DFT results

DFT-r2SCAN run on Li3ReH8 [Cm] finished: formation energy = -0.34 eV atom⁻¹
DFT-r2SCAN run on CeIrGe3 [I4mm] finished: formation energy = -0.73 eV atom⁻¹
DFT-r2SCAN run on Nb6Mo5Co [Immm] finished: formation energy = -0.10 eV atom⁻¹
DFT-r2SCAN run on MgCu5Au6 [Immm] finished: formation energy = -0.15 eV atom⁻¹
DFT-r2SCAN run on LaAg3Au [I4mm] finished: formation energy = -0.33 eV atom⁻¹
r2SCAN+rVV10 run on GaTiSe3 [P21/m] finished: formation energy = -0.97 eV atom⁻¹
DFT-r2SCAN run on MnNi4Pd [F-43m] finished: formation energy = -0.08 eV atom⁻¹
DFT-r2SCAN run on LaNi2SiH [Cmcm] finished: formation energy = -0.66 eV atom⁻¹
DFT-r2SCAN run on Sc3Ni3Zn [Cmcm] finished: formation energy = -0.46 eV atom⁻¹
DFT-r2SCAN run on Ba5AgIn4 [P4/mmm] finished: formation energy = -0.46 eV atom⁻¹
r2SCAN+rVV10 run on Ca2SnGeSe4 [P2/m] finished: formation energy = -1.25 eV atom⁻¹
r2SCAN+rVV10 run on K3MgBr5 [I4/mcm] finished: formation energy = -1.87 eV atom⁻¹
DFT-r2SCAN run on CaPdAuBi [F-43m] finished: formation energy = -0.55 eV atom⁻¹
DFT-r2SCAN run on LiPuHfS4 [Imma] finished: formation energy = -1.88 eV atom⁻¹
DFT-r2SCAN run on SrCaRh2Zn [Imm2] finished: formation energy = -0.42 eV atom⁻¹
r2SCAN+rVV10 run on ZrIBr [P21/m] finished: formation energy = -1.25 eV atom⁻¹
DFT-r2SCAN run on TaFe4Pt [F-43m] finished: formation energy = -0.20 eV atom⁻¹
DFT-r2SCAN run on Sr2Pd6GaSn [C2/m] finished: formation energy = -0.62 eV atom⁻¹
r2SCAN+U run on Ba4YFe3O12 [P-1] finished: formation energy = -2.46 eV atom⁻¹
DFT-r2SCAN run on Y3Zn2Al9 [Immm] finished: formation energy = -0.40 eV atom⁻¹
DFT-r2SCAN run on Fe2Ni8Ir [C2/m] finished: formation energy = -0.06 eV atom⁻¹
r2SCAN+rVV10 run on Ba4SnAs4 [P42/nmc] finished: formation energy = -1.19 eV atom⁻¹
r2SCAN+rVV10 run on Cs2ZnGeTe4 [I-42m] finished: formation energy = -0.74 eV atom⁻¹
DFT-r2SCAN run on NbFe4Al3 [P4/mmm] finished: formation energy = -0.19 eV atom⁻¹